DFT results

Compound, Case, Theory, Remark, "Difference in log10 uptake rate between Si3N4 and SiO2 (150 °C, first minus second)"
amorphous Si3N4 (4.3 NH2 and 4.3 NH per nm²) relative to amorphous SiO2 (4.1 OH per nm²), "initial uptake of HfCl4 after the inhibitor acetic acid (100 Pa; a layer with a one-molecule gap in each cell wherever it stays), precursor pressure of 10 Pa", transition-state theory on rev-vdW-DF2//r2SCAN+rVV10 (no better than guessing on published processes), "this method missed its lab check on sticking probabilities; first steps on ideal surfaces, not a film's selectivity; one patch of a glass that a learned potential made; the slab has a lower form; this approach missed its lab check on selectivity; uptake on Si3N4 may be too high; uptake on SiO2 may be too low", 1.4